Computed values

| crystal | symmetry | system | theory | remark | result |
|---|---|---|---|---|---|
| CoCu(11-20) surface | P-6m2 | 3.7 Å film | vdW-DF-cx | - | average DOS within approximately ±0.2 eV of the Fermi level 1.170 states/eV per atom; spin polarization around the Fermi energy -70.46 %; largest local spin magnetic moment μ_spin 1.954 μB |
| W3Ge2Si4(0 1 0) surface | Fmm2 | 6.9 Å film | rev-vdW-DF2 | - | average DOS within approximately ±0.2 eV of the Fermi level 0.724 states/eV per atom |
| CaCoNiAs2(1 0 0) surface | I-4m2 | 6.0 Å film | PBEsol | - | average DOS within approximately ±0.2 eV of the Fermi level 0.691 states/eV per atom |
| aluminum antimonide (AlSb) | Cmcm | - | PBE | - | average DOS within approximately ±0.2 eV of the Fermi level 0.323 states/eV per atom |
| TiNbGe4(1 1 0) surface | F222 | 4.3 Å film | PBE | - | average DOS within approximately ±0.2 eV of the Fermi level 0.541 states/eV per atom |
| VPt3(1 1 1) surface | Pm-3m | 13.6 Å film | LDA (VWN) | - | average DOS within approximately ±0.2 eV of the Fermi level 1.216 states/eV per atom; spin polarization around the Fermi energy 63.47 %; largest local spin magnetic moment μ_spin 1.272 μB |
| ordered Zr0.5Ti0.5Si | - | thin (100)-oriented layer, about 10 Å thick (on the ordered crystal's own axes), with Hf for the outermost Zr | PBE | - | average DOS within approximately ±0.2 eV of the Fermi level 0.564 states/eV per atom |
| Cu2TlTe2 | I4/mmm | (100) surface, 3.9 Å film | PBE | - | average DOS within approximately ±0.2 eV of the Fermi level 0.469 states/eV per atom |
| niobium diarsenide (NbAs2) | C2/m | (1 0 0)-oriented surface, 16.2 Å film | LDA | - | average DOS within approximately ±0.2 eV of the Fermi level 0.388 states/eV per atom |
| Si3GeSn2 | P3m1 | - | LDA | doubtful | average DOS within approximately ±0.2 eV of the Fermi level 0.057 states/eV per atom |
| PtCu2 | I4/mmm | (001) surface, 9.8 Å film | PBEsol | - | average DOS within approximately ±0.2 eV of the Fermi level 0.412 states/eV per atom |
| MoReS2Te2(1 1 0) surface | Imm2 | 5.0 Å film | PBEsol | - | average DOS within approximately ±0.2 eV of the Fermi level 0.472 states/eV per atom |